Calculated properties

one Cl2 molecule on free-standing graphene with a six-atom hole (one ring), dissociated and chemisorbed / rev-vdW-DF2 on r2SCAN+rVV10 geometries (remark: one such state, which may not be the lowest) / size of the largest atomic moment that opposes the main one (in its PAW sphere): 0.49 μB / size of the largest atomic moment (in its PAW sphere): 0.49 μB